Calculated properties

Q: What does HSE06 on r²SCAN geometries give for a Zn atom (bonded to 4 O at 1.92 to 2.03 Å) in amorphous InGaZnO4 of low density (5.53 g/cm³) (defect-free, quenched sample 3) (remark: such values missed their lab check; a learned potential made the glass; the sign means little, as η is near 1)?
A: The electric quadrupole interaction constant C_Q(⁶⁷Zn) is -15.3 MHz.